formula & system & functional & remark & result \\
\hline
regular Al-O bond near the a-Al$_2$O$_3$/a-InGa$_3$Zn$_2$O$_8$ interface & 0.8 Å into the amorphous Al2O3 from interface 2, total charge 0, reaction: Al-O + H2 → Al-H + H-O & DFT (r2SCAN) & one path at one site in one model; only H's modes are counted, with one too many at the saddle; not checked against measurements & zero-point energy correction to the forward activation energy, with hydrogen -0.034 eV; zero-point energy of the transition state minus that of the reactant state, with deuterium -0.024 eV; change in reverse barrier height due to zero-point energy, H case -0.067 eV; ΔE$_{ZPE}$,rev (D) -0.048 eV; reaction-energy shift from zero-point motion for ¹H 0.033 eV; ZPE correction to the reaction energy (D) 0.024 eV \\
N_Se point defect in suspended monolayer 1T-HfSe$_2$ & - & hybrid DFT (HSE06) & depends on the cell's size; a lower bound, as the guest's own compounds aren't counted; not checked against measurements & E$_{form}$ of the neutral defect, Hf-rich, N reference: N$_2$ gas -1.25 eV; E$_{form}$ of the neutral defect, Se-rich, N reference: N$_2$ gas 1.07 eV \\